Calculated properties

According to r2SCAN, the CN3Nb2V2 (010) surface (No. 8) (thickness t = 6.1 Å) has a vacuum work function of 3.76 eV.